DFT results

LDA (VWN) predicts that a (0001) slab of 4H-Cu (4.1 Å film) has a density of states within about 0.2 eV of the Fermi level of 0.349 states/eV per atom. WC predicts that a (001) slab of cubic Rh in Fm-3m (11.5 Å film) has a density of states within about 0.2 eV of the Fermi level of 1.512 states/eV per atom. RPBE predicts that the (110) surface of B2 NiAl in Pm-3m (12.2 Å film) has a density of states within about 0.2 eV of the Fermi level of 0.478 states/eV per atom. DFT-PBE gives a (110) slab of tetragonal TiVC2 in P4/mmm (12.6 Å film) a density of states within about 0.2 eV of the Fermi level of 0.358 states/eV per atom. DFT-PBE predicts that rhombohedral InGaNAs in R3m has a density of states within about 0.2 eV of the Fermi level of 0.298 states/eV per atom. RPBE predicts that a (10-10) slab of trigonal Co2AlPb2 in P-3m1 (10.4 Å film) has a density of states within about 0.2 eV of the Fermi level of 0.918 states/eV per atom. DFT-PBE gives the (11-20) surface of Ti2PBr in P-6m2 (10.0 Å film) a density of states within about 0.2 eV of the Fermi level of 0.946 states/eV per atom. DFT (r2SCAN) gives a (11-20) slab of hexagonal Y2Sc2Si3 in P-6m2 (11.8 Å film) a density of states within about 0.2 eV of the Fermi level of 0.564 states/eV per atom.